Simulation summary

Compound; Space group; System; Theory; Remark; Result; expt.
TiHfN; Pmn21; -; DFT (PBE); -; DOS within ~0.2 eV of EF 0.459 states/eV per atom; -
BiBa4Sb; I4mm; -; PET-MAD-S 1.6 (machine-learned potential); without LO-TO splitting; top zone-centre optical mode 106 cm^-1; -
NiMnP; P-62m; Se_P (next to 3 Mn and 6 Ni), 16.7% Se; DFT (PBEsol); -; "DOS within ~0.4 eV of EF 0.698 states/eV per atom; DOS spin polarization near EF -38.15 %; total magnetization of the cell 13.36 Bohr magnetons; largest atomic spin magnetic moment 2.208 Bohr magnetons"; -
KLaTi2O6; Amm2; -; DFT (PBE); -; volume per atom 12.3 Å^3/atom; -
TiRuNiAl; P4mm; -; DFT (PBE); -; "DOS within ~0.2 eV of EF 0.368 states/eV per atom; avg. Fermi velocity vF 3.728 10⁵ m/s"; -
SnAg3P7; P21/m; (010) surface, 11.0 Å film; DFT (PBEsol); -; surface energy γ 0.98 J m-2; -
α-Ga2O3; R-3c; (0001) surface, 9.0 Å film; AM05; -; IP 6.85 eV; -
PtZrSi2; Pmc21; (010) surface, 6.9 Å film; DFT (PBEsol); -; DOS within ~0.2 eV of EF 0.728 states/eV per atom; -
Hf2SSeTe2; P3m1; -; LAK; doubtful: the average over energy may be far from the value at the Fermi level itself, and can even change the other way; DOS within ~0.4 eV of EF 0.225 states/eV per atom; -
GdKOSe; R3m; (11-20) surface, 3.8 Å film; DFT (PBE); -; "⟨dNN⟩ 2.467 Å; vertical distance between the film's topmost and bottommost nuclei 2.813 Å; min. internuclear distance 2.098 Å"; -
L12 Al3Y; -; -; DFT (PBE); -; bulk elastic modulus 76 GPa; -
cinnabar-type HgTe; -; (10-10) surface, 13.7 Å film; PET-OMAD-S (machine-learned potential); -; surface energy γ 0.29 J m-2; -
Al5PAs4; R3m; (11-20) surface, 4.0 Å film; DFT (PBEsol); -; "⟨dNN⟩ 2.371 Å; vertical distance between the film's topmost and bottommost nuclei 2.525 Å; min. internuclear distance 2.295 Å"; -
rock-salt AgCl; Fm-3m; -; DFT (PBEsol); -; a-axis length 5.447 Å; a = 5.556 Å (rock salt)
Al5Ni; Cmmm; V_Al (q = 0) (site 1 of 3), 36-atom cell, Al-rich; MACE-MPA-0 (machine-learned potential); -; formation energy 0.14 eV; -
SnGe7Si2; Cm; P substituting for Ge (site 4 of 7), 1 in 21; DFT (PBE); -; DOS within ~0.4 eV of EF 0.160 states/eV per atom; -